{"compound": "Sc3IrZn2", "space_group": "I4/mmm, tetragonal", "system": "biaxial ε∥ = -1%, (001) plane", "method": "r²SCAN", "density of states within about 0.4 eV of the Fermi energy [states/eV per atom]": 0.528, "strain energy per atom [meV/atom]": 1.938, "average in-plane stress (tensile positive) [GPa]": -1.630}
{"compound": "PuIn2", "space_group": "Cmmm, orthorhombic", "system": "biaxial ε∥ = +1.5%, (100) plane", "method": "HSE06", "remark": "not the ground state", "density of states within about 0.4 eV of the Fermi energy [states/eV per atom]": 0.419}
{"compound": "Zr2TiV6Mn3", "space_group": "Immm, orthorhombic", "system": "+1% strain along [001], no Poisson relaxation", "method": "HSE06", "density of states within about 0.4 eV of the Fermi energy [states/eV per atom]": 0.666, "strain energy per atom [meV/atom]": 1.472, "uniaxial tensile stress (negative in compression) [GPa]": 3.263}
{"compound": "V2GaS4", "space_group": "Fd-3m, cubic", "method": "GGA-PBEsol", "remark": "not the ground state; doubtful: the average over energy may be far from the value at the Fermi level itself, and can even change the other way", "density of states within about 0.4 eV of the Fermi energy [states/eV per atom]": 0.705}
{"compound": "Rh2Ni12CuAg", "space_group": "Cmmm, orthorhombic", "method": "r²SCAN", "density of states within about 0.4 eV of the Fermi energy [states/eV per atom]": 1.083, "spin polarization P close to the Fermi level [%]": -68.74, "largest local spin magnetic moment μ_spin [μB]": 0.787}
{"compound": "Y5Se7", "space_group": "C2/m, monoclinic", "system": "in the Y5S7 lattice", "method": "r2SCAN+D3(BJ)", "density of states within about 0.4 eV of the Fermi energy [states/eV per atom]": 0.190}
{"compound": "La6Sn3O2", "space_group": "I4/mmm, tetragonal", "system": "biaxial ε∥ = +2.4%, (001) plane", "method": "BEEF-vdW", "density of states within about 0.4 eV of the Fermi energy [states/eV per atom]": 0.659, "strain energy per atom [meV/atom]": 10.93, "average in-plane stress (tensile positive) [GPa]": 2.368}
{"compound": "Ti3Al3CN5", "space_group": "P3m1, trigonal", "method": "GGA-PBEsol", "density of states within about 0.4 eV of the Fermi energy [states/eV per atom]": 0.190}
{"compound": "manganese(III) fluoride (MnF3)", "space_group": "Pm-3m, cubic", "system": "FM", "method": "OFR2", "density of states within about 0.4 eV of the Fermi energy [states/eV per atom]": 0.141, "spin polarization P close to the Fermi level [%]": 100, "largest local spin magnetic moment μ_spin [μB]": 3.747, "observed": "MnF3 (monoclinic, C2/c): ordered moment 4 μB (for Mn, 4.2 K)"}
{"compound": "magnetite (Fe3O4)", "space_group": "Fd-3m", "method": "MS-PBEl", "density of states within about 0.4 eV of the Fermi energy [states/eV per atom]": 0.503, "spin polarization P close to the Fermi level [%]": -76.43, "largest local spin magnetic moment μ_spin [μB]": 3.769, "observed": "ordered moment 3.6 μB (single crystal, for Fe, 298 K, B (octahedral) site, possibly 1.2% Ti, room temperature uncertain)"}
{"compound": "Ba2SrAu3In9", "space_group": "Fmm2, orthorhombic", "method": "r2SCAN+D3(BJ)", "density of states within about 0.4 eV of the Fermi energy [states/eV per atom]": 0.394}
{"compound": "La4Zn4Al3In", "space_group": "Pm, monoclinic", "system": "-2.25% strain along [100], no Poisson relaxation", "method": "GGA-PBEsol", "density of states within about 0.4 eV of the Fermi energy [states/eV per atom]": 0.615, "strain energy per atom [meV/atom]": 4.115, "uniaxial tensile stress (negative in compression) [GPa]": -2.673}
{"compound": "ZrIrCuAl", "space_group": "P-43m, cubic", "method": "LDA", "density of states within about 0.4 eV of the Fermi energy [states/eV per atom]": 0.581, "relative energy E_rel (reference: F-43m ordering) [meV/atom]": 66.29}
{"compound": "PdCu15", "space_group": "P-6m2, hexagonal", "method": "HSE06", "density of states within about 0.4 eV of the Fermi energy [states/eV per atom]": 0.259}
{"compound": "Ag5Cu2Au", "space_group": "Pmm2", "method": "TM", "density of states within about 0.4 eV of the Fermi energy [states/eV per atom]": 0.283}
{"compound": "LaMnNP", "space_group": "P4/nmm, tetragonal", "system": "NSP calculation", "method": "GGA-PBEsol", "density of states within about 0.4 eV of the Fermi energy [states/eV per atom]": 0.630, "energy relative to the FM-initialized state [meV per Mn atom]": 32.53}
{"compound": "Co2Pt3Pd2", "space_group": "C2/m, monoclinic", "system": "NSP calculation", "method": "GGA-PBEsol", "density of states within about 0.4 eV of the Fermi energy [states/eV per atom]": 1.956}
{"compound": "Mo3PtS7Te", "space_group": "Pm", "method": "r2SCAN+D3(BJ)", "density of states within about 0.4 eV of the Fermi energy [states/eV per atom]": 0.139}
{"compound": "Ba3Cu6SiGe2", "space_group": "C2/m", "system": "+1.5% biaxial strain in the (001) plane", "method": "HSE06", "density of states within about 0.4 eV of the Fermi energy [states/eV per atom]": 0.290, "average in-plane stress (tensile positive) [GPa]": 2.179}
{"compound": "Ga6AlAsSb6", "space_group": "R3m, rhombohedral", "system": "pressure: 2 GPa", "method": "OFR2", "density of states within about 0.4 eV of the Fermi energy [states/eV per atom]": 0.050}
{"compound": "Ag7AuGa2Sb", "space_group": "Cm", "method": "r2SCAN+SOC", "density of states within about 0.4 eV of the Fermi energy [states/eV per atom]": 0.294}
{"compound": "W2TiMoTe8", "space_group": "P3m1, trigonal", "method": "LAK", "density of states within about 0.4 eV of the Fermi energy [states/eV per atom]": 0.225}
{"compound": "FeCo10Ni", "space_group": "Pmm2, orthorhombic", "method": "HSE06", "remark": "doubtful: the cell isn't fully relaxed", "density of states within about 0.4 eV of the Fermi energy [states/eV per atom]": 0.287, "spin polarization P close to the Fermi level [%]": -21.65, "largest local spin magnetic moment μ_spin [μB]": 3.308}
{"compound": "NbW3Ni4Ge4", "space_group": "Pm", "system": "+0.75% biaxial strain in the (001) plane", "method": "HSE06", "density of states within about 0.4 eV of the Fermi energy [states/eV per atom]": 0.296, "strain energy per atom [meV/atom]": 1.581, "average in-plane stress (tensile positive) [GPa]": 2.486}
{"compound": "MnRhCoAl", "space_group": "P-43m", "method": "HSE06", "density of states within about 0.4 eV of the Fermi energy [states/eV per atom]": 0.332, "spin polarization P close to the Fermi level [%]": -24.53, "largest local spin magnetic moment μ_spin [μB]": 3.906}
{"compound": "MoAsP", "space_group": "Pca2_1, orthorhombic", "method": "LDA", "density of states within about 0.4 eV of the Fermi energy [states/eV per atom]": 0.253}
{"compound": "ZrAuIn", "space_group": "P-43m", "method": "r²SCAN", "density of states within about 0.4 eV of the Fermi energy [states/eV per atom]": 0.730, "relative energy E_rel (reference: F-43m ordering) [meV/atom]": 292.6}
{"compound": "La2NiSb", "space_group": "Pnma, orthorhombic", "system": "+1% axial strain in the [001] direction", "method": "HSEsol", "density of states within about 0.4 eV of the Fermi energy [states/eV per atom]": 0.602, "strain energy per atom [meV/atom]": 0.428, "uniaxial tensile stress (negative in compression) [GPa]": 0.494}
{"compound": "Ti2MoWAg6Al6", "space_group": "Fmmm, orthorhombic", "system": "-1.2% axial strain in the [010] direction", "method": "GGA-PBEsol", "density of states within about 0.4 eV of the Fermi energy [states/eV per atom]": 0.710, "strain energy per atom [meV/atom]": 1.041, "uniaxial tensile stress (negative in compression) [GPa]": -1.574}
{"compound": "Nb3PtS6Se2", "space_group": "P3m1", "method": "HSE06", "density of states within about 0.4 eV of the Fermi energy [states/eV per atom]": 0.347}
{"compound": "H4FeO2Br2", "space_group": "C2/m", "system": "spins up-up-down-down", "method": "WC", "density of states within about 0.4 eV of the Fermi energy [states/eV per atom]": 0.308, "largest local spin magnetic moment μ_spin [μB]": 3.237, "energy referenced to the calculation started from parallel spins [meV per Fe atom]": -0.058}
{"compound": "BaNb5O8", "space_group": "P4/m, tetragonal", "system": "biaxial ε∥ = +0.75%, (001) plane", "method": "r2SCAN+SOC", "density of states within about 0.4 eV of the Fermi energy [states/eV per atom]": 0.167}